Calculated properties

Within DFT-r2SCAN, an O atom (bonded to 1 In, 1 Ga and 1 Zn; 3.60 Å from the defect) at interstitial H (charge -1; as a hydroxyl; nearest metals Zn at 2.6 Å, In at 2.8 Å, In at 2.8 Å, Zn at 2.9 Å and Zn at 3.1 Å) in amorphous InGaZnO4 of low density (4.75 g/cm³) (remark: such values missed their lab check; a learned potential made the glass; it may ionize in a larger cell; metals trap two of the electrons, and in HSE06 such forms are almost never as stable as charge +1; the sign means little, as η is near 1) is found to have a nuclear quadrupole coupling constant C_Q of ¹⁷O of -4.73 MHz and a quadrupole asymmetry parameter η of 0.96.